MACE-MPA-0 (machine-learned potential) run on SrWS4 (I41/a) finished: G_Hill = 15.34 GPa, VRH-averaged elastic modulus E = 40.75 GPa, elastic modulus C11 = 61.93 GPa, elastic modulus C12 = 30.41 GPa, elastic modulus C13 = 30.91 GPa, elastic modulus C33 = 49.69 GPa
EAM (force field) run on Ti₂AgAl₃ intermetallic (No. 65) (remark: doubtful: it relaxed to a cell whose proportions differ from the given one's by over 8%) finished: G_Hill = 20.73 GPa, VRH-averaged elastic modulus E = 56.56 GPa, Voigt-Reuss-Hill Poisson ratio ν_VRH = 0.364, longitudinal sound velocity vl (polycrystalline) = 4.635 km/s, transverse sound velocity vt of the polycrystalline aggregate = 2.140 km/s, Debye temperature from elastic constants = 277.0 K
PET-OMAD-S (machine-learned potential) run on C1 Ge3 Si6 (No. 160) finished: G_Hill = 48.68 GPa, VRH-averaged elastic modulus E = 123.7 GPa, elastic modulus C11 = 151.8 GPa, elastic modulus C12 = 56.89 GPa, elastic modulus C13 = 50.26 GPa, elastic modulus C33 = 194.7 GPa
DFT (LDA) run on cesium potassium palladium hydride CsKPdH₂ (No. 107) finished: G_Hill = 6.22 GPa, VRH-averaged elastic modulus E = 16.82 GPa, elastic modulus C11 = 31.34 GPa, elastic modulus C12 = 17.37 GPa, elastic modulus C13 = 12.99 GPa